We ran PBEsol+DMFT at 600 K with a fixed double counting on Mn2Au5 (space group C2/m, no. 12) and found that its magnetic ions' share of the states at the poorer edge of the gap by DMFT, taken as 0 if there is no gap or a wide band sets it is 0.0 % and its mean lasting moment of the Mn atoms by DMFT is 3.9 μB.

We ran PBEsol+DMFT at 600 K with a fixed double counting on hexagonal Mn2P (double counting: fixed, kelvin: 600) and found that its magnetic ions' share of the states at the poorer edge of the gap by DMFT, taken as 0 if there is no gap or a wide band sets it is 0.0 %.